Computed values

RbCrP$_2$Se$_3$S$_4$ [#5] by r2SCAN+rVV10 => gap slope with pressure -20.9 meV/GPa, computed gap slope with log volume 0.44 eV, computed least direct gap slope with log volume 0.48 eV, log moment slope with log volume 0.10, hydrostatic bulk modulus 20.9 GPa
SrZr$_2$Pt$_2$ [#139] by r2SCAN meta-GGA => energy of formation -0.90 eV per atom
Rh$_5$Ir$_2$Pt [#139] by r2SCAN meta-GGA => mean Bader charge (Rh) 0.10 e, mean Bader charge (Ir) -0.07 e, mean Bader charge (Pt) -0.35 e
CaRhIrSi$_2$ [#119] by r2SCAN meta-GGA => nearest neighbours (Ir–Si) 2.38 Å, nearest neighbours (Rh–Si) 2.38 Å, nearest neighbours (Ca–Si) 3.15 Å
α-FeSO4 [Cmcm] by r2SCAN+U => energy of formation -1.60 eV per atom [observed: formation enthalpy -928.85 kJ/mol (298 K)]
LaCoNi$_2$ [#160] by r2SCAN meta-GGA => magnetisation 0.34 T, spin polarisation at Fermi level 0.0 %
Sc$_6$BiAs$_2$Te$_3$ [#12] by r2SCAN meta-GGA => reflectance (450 nm) 34 %, reflectance (550 nm) 34 %, reflectance (633 nm) 33 %, reflectance (650 nm) 34 %
Cs3RbCd2Ge2 [Pm] by r2SCAN shifted to the HSE06 gap => refractive index at 589 nm (at 32° from c) 2.88, refractive index at 589 nm (at 50° from a) 3.49, refractive index at 589 nm (along b) 3.83